Computed values

- rhombohedral PtNiF6 (R-3), neutral vacant platinum site (Va_Pt), 32-site supercell, all Δμ = 0 relative to the elemental phases: WC (remark: doubtful: it includes the strain energy of another functional's geometry) formation energy E_f 4.80 eV
- Al5P4As (R3m), neutral Al vacancy (site 2 of 5), 70-atom cell, from the pure elements: DFT-PBE formation energy E_f 4.05 eV
- trigonal Ti3TaN4 (P-3m1), neutral antisite tantalum on the titanium sublattice (Ta_Ti) (site 2 of 2), 32-site supercell, all Δμ = 0 relative to the elemental phases: optB88-vdW (remark: doubtful: it includes the strain energy of another functional's geometry) formation energy E_f 1.53 eV
- trigonal Lu2Y2La2O9 (P3m1), neutral antisite lutetium on the lanthanum sublattice (Lu_La) (site 2 of 2), 45-site supercell, all Δμ = 0 relative to the elemental phases: DFT-PBEsol (remark: doubtful: it includes the strain energy of another functional's geometry) formation energy E_f -0.26 eV
- FeAl (Pm-3m), neutral Al-on-Fe antisite, 32-atom cell, Fe-rich: DFT-PBE formation energy E_f 1.25 eV
- monoclinic Al3Ga2InN6 (Cm), neutral vacant aluminum site (Va_Al) (site 1 of 3), 36-site supercell, all Δμ = 0 relative to the elemental phases: PET-OMat-S+D3(BJ) (machine-learned potential) formation energy E_f 9.59 eV
- LaYNb2O8 (C2), neutral Nb interstitial, 24-atom cell, from the pure elements: DFT-r2SCAN formation energy E_f 2.79 eV
- monoclinic GeSi9 (Cm), neutral silicon self-interstitial (Si_i), in the silicon-rich limit, using a cell of 30 atoms: DFT-PBEsol formation energy E_f 3.28 eV
- tetragonal GeS2 (P42/nmc), neutral antisite germanium on the sulfur sublattice (Ge_S), in the sulfur-rich limit, using a cell of 24 atoms: MACE-MPA-0+D3(BJ) (machine-learned potential) formation energy E_f 2.23 eV
- rhombohedral AlGaAu (R-3m), neutral vacant aluminum site (Va_Al), 24-site supercell, all Δμ = 0 relative to the elemental phases: DFT-PBEsol (remark: doubtful) formation energy E_f 1.62 eV
- 6H-SiC (P63mc), neutral vacant carbon site (Va_C) (site 2 of 3), in the carbon-rich limit, using a cell of 48 atoms: PET-OMAD-S (machine-learned potential) formation energy E_f 3.32 eV
- defect chalcopyrite In2ZnSe4, neutral vacant zinc site (Va_Zn), 35-atom supercell at -1% equibiaxial strain parallel to (001), pure elements as reservoirs: DFT-PBE (remark: doubtful: it includes the strain energy of another functional's geometry) formation energy E_f 2.98 eV
- β-InSe, neutral vacant indium site (Va_In), in the selenium-rich limit, using a cell of 32 atoms: PBE+D3(BJ) formation energy E_f 1.49 eV
- cubic NiLuP (F-43m), neutral copper interstitial defect (Cu_i), 24-site supercell, all Δμ = 0 relative to the elemental phases: AM05 (remark: doubtful: it includes the strain energy of another functional's geometry) formation energy E_f 1.62 eV
- hexagonal NbTaS4 (P-6m2), neutral carbon interstitial defect (C_i), 24-site supercell, all Δμ = 0 relative to the elemental phases: rVV10 formation energy E_f 3.13 eV
- hexagonal WN (P63mc), neutral vacant tungsten site (Va_W), in the nitrogen-rich limit, using a cell of 36 atoms: DFT-PBE formation energy E_f 1.64 eV
- tetragonal Sn4Ag2HfCa (P4/mmm), neutral antisite calcium on the tin sublattice (Ca_Sn), 32-site supercell, all Δμ = 0 relative to the elemental phases: PET-OMAD-S (machine-learned potential) formation energy E_f -0.18 eV
- Ta2O5 (Pbam), neutral Ta interstitial, 28-atom cell, O-rich: DFT-PBEsol (remark: doubtful) formation energy E_f 13.30 eV
- trigonal MoWSe3Te (P3m1), neutral vacant selenium site (Va_Se) (site 6 of 6), 36-site supercell, all Δμ = 0 relative to the elemental phases: SevenNet-l3i5+D3(BJ) (machine-learned potential) formation energy E_f 3.00 eV
- hexagonal ZnPtLa2Ge2 (P-6m2), neutral vacant platinum site (Va_Pt), 24-site supercell, all Δμ = 0 relative to the elemental phases: AM05 (remark: doubtful: it includes the strain energy of another functional's geometry) formation energy E_f 2.12 eV
- hexagonal Pb6SiO8 (P63mc), neutral copper interstitial defect (Cu_i), 30-site supercell, all Δμ = 0 relative to the elemental phases: PET-MAD-S 1.6 (machine-learned potential) formation energy E_f 1.36 eV
- trigonal Zn6S5Se (P3m1), neutral selenium self-interstitial (Se_i), 36-site supercell, all Δμ = 0 relative to the elemental phases: DFT-PBE formation energy E_f 2.68 eV
- Sb2SeTe2, neutral Se vacancy in a sheet, 35-atom cell, from the pure elements: DFT-PBEsol formation energy E_f 1.43 eV
- Zn2SSe (P-4m2), neutral Se-on-S antisite, under +3% of biaxial strain in the (001) plane, 32-atom cell, from the pure elements: DFT (LDA) (remark: doubtful: it includes the strain energy of another functional's geometry) formation energy E_f 0.23 eV
- C15 Al2Ca, neutral carbon interstitial defect (C_i), in the aluminum-rich limit, using a cell of 24 atoms: DFT-r2SCAN formation energy E_f 1.45 eV
- monoclinic ZrHf4CN4 (Cm), neutral vacant nitrogen site (Va_N) (site 1 of 4), 30-site supercell, all Δμ = 0 relative to the elemental phases: DFT-PBEsol formation energy E_f 3.52 eV
- monoclinic ZrHfO4 (Pc), neutral vacant oxygen site (Va_O) (site 3 of 4), 24-site supercell, all Δμ = 0 relative to the elemental phases: DFT-r2SCAN (remark: doubtful: it includes the strain energy of another functional's geometry) formation energy E_f 6.63 eV
- orthorhombic Cr2MoSi6 (C222), neutral vacant chromium site (Va_Cr), 36-site supercell, all Δμ = 0 relative to the elemental phases: DFT-PBE (remark: doubtful: it includes the strain energy of another functional's geometry) formation energy E_f 2.74 eV
- GeSi5N8 (Pm), neutral N vacancy (site 6 of 8), 28-atom cell, from the pure elements: SevenNet-0 (machine-learned potential) formation energy E_f 5.51 eV
- orthorhombic IrTiO4 (Cmmm), neutral vacant oxygen site (Va_O) (next to 2 Ir and 1 Ti), 24-site supercell, all Δμ = 0 relative to the elemental phases: DFT-r2SCAN formation energy E_f 3.88 eV
- rhombohedral Li2Si (R-3m), neutral vacant lithium site (Va_Li) (13-fold site), in the silicon-rich limit, using a cell of 24 atoms: DFT-PBEsol formation energy E_f 0.91 eV
- NaLiY2O4 (P21), neutral Li-on-Na antisite, 32-atom cell, from the pure elements: DFT-PBEsol formation energy E_f -0.62 eV